crystal & symmetry & system & method & remark & result \\
\hline
AlIr$_{2}$SrTa & I-4m2, tetragonal & - & LAK & - & formation energy -0.76 eV/atom \\
Sc3Ga2Al2N7 & R-3m & - & GGA-PBEsol & - & calculated smallest direct gap 0.991 eV \\
VCr2W3Pt6 & C2/m & - & GGA-PBEsol & - & mean distance from V to its 12 nearest neighbours 2.721 Å; mean distance from Cr to its 12 nearest neighbours 2.737 Å \\
CdMgPb$_{2}$Sb$_{4}$ & I-4, tetragonal & - & HSE06 hybrid DFT & - & formation energy -0.05 eV/atom \\
Au$_{2}$CaIn & P4/mmm, tetragonal & - & GGA-PBEsol & - & formation energy -0.52 eV/atom \\
ScNbAs & P4/nmm & - & RPA@r²SCAN & - & formation energy -0.93 eV/atom \\
CuOTeY & P4/nmm, tetragonal & at p = 5 GPa & r2SCAN meta-GGA & - & lowest optical phonon at the zone centre (negative if imaginary) 60.35 cm⁻¹ \\
NiAgZn5 & P4/mmm & - & PBEsol+DMFT & - & largest lasting moment of a d shell in the paramagnet 0.043 μB; largest instantaneous moment of a d shell 0.856 μB; mass enhancement of the quasiparticles 1.069 \\
Pd5Ge & C2/m & - & HSE06 hybrid DFT & - & density of states within about 0.2 eV of the Fermi level 0.369 states/eV per atom \\
Ba4SeTe3 & Cmmm & - & r2SCAN meta-GGA & - & formation energy -2.17 eV/atom \\
Cd$_{4}$Se$_{5}$Sn & Imm2, orthorhombic & - & MACE-MPA-0+D3(BJ) (machine-learned potential) & - & formation energy -0.48 eV/atom \\
BaLuCu2Ge2 & P-3m1 & - & PET-OMat-S (machine-learned potential) & without LO-TO splitting & highest zone-center phonon 194 cm-1 \\